We ran DFT-r2SCAN on CoH7Li2 (No. 102) and found that its net spin moment is 0.00 μB per atom.
We ran DFT-r2SCAN on Mn2O6TiW (No. 146) and found that its net spin moment is 0.80 μB per atom.
We ran DFT-r2SCAN on Hf2N4UZr (No. 166) (remark: the magnetic order is undecided) and found that its net spin moment is 0.26 μB per atom.
We ran r²SCAN+rVV10 on GaTaCl6 (R3) and found that its net spin moment is 0.00 μB per atom.
When K2Mn2O6Re (No. 12) is calculated with DFT-r2SCAN, the net spin moment is 0.00 μB per atom.
When potassium sulphite (No. 164) is calculated with r²SCAN+rVV10, the net spin moment is 0.00 μB per atom.
We ran DFT-r2SCAN on Fe2H4Sc (No. 88) and found that its net spin moment is 0.78 μB per atom.
We ran r²SCAN+U on FeMoO4 (Cmmm) and found that its net spin moment is 0.00 μB per atom.
When Li3RuO4 (P4122) is calculated with DFT-r2SCAN, the net spin moment is 0.00 μB per atom.
We ran DFT-r2SCAN on CrLa2MoO6 (No. 148) and found that its net spin moment is 0.00 μB per atom.
We ran r²SCAN+U on CrF6Li3 (No. 148) and found that its net spin moment is 0.30 μB per atom.
When cesium hexachlorogermanate (No. 225) is calculated with r²SCAN+rVV10, the net spin moment is 0.00 μB per atom.
We ran DFT-r2SCAN on AgCrSi2O6 (C2/c) (remark: the magnetic order is undecided) and found that its net spin moment is 0.30 μB per atom.
When KNa(BF4)2 (R-3) is calculated with DFT-HSE06, the net spin moment is 0.00 μB per atom.
We ran DFT-PBE on WNi2Os3 (P21/m) and found that its net spin moment is 0.00 μB per atom.
We ran r²SCAN+rVV10 on chalcopyrite copper aluminium diselenide and found that its net spin moment is 0.00 μB per atom.
When Gd3LuAs4 (Pm-3m) is calculated with DFT-r2SCAN, the net spin moment is 0.00 μB per atom.
We ran DFT-HSE06 on cubic samaria (remark: 4f moments left out) and found that its net spin moment is 0.00 μB per atom.
We ran r²SCAN+rVV10 on Li3SbTe3 (No. 157) and found that its net spin moment is 0.00 μB per atom.
We ran DFT-r2SCAN on Fe3Na2O6 (No. 2) and found that its net spin moment is 0.00 μB per atom.
When Ba6Hf5S16 (No. 139) is calculated with r²SCAN+rVV10, the net spin moment is 0.00 μB per atom.
When Co3Fe2 (No. 62) is calculated with DFT-PBE, the net spin moment is 2.12 μB per atom.
We ran DFT-r2SCAN on LiNaO4Tc (No. 74) and found that its net spin moment is 0.14 μB per atom.
When O6ScW2 (No. 136) is calculated with DFT-r2SCAN, the net spin moment is 0.00 μB per atom.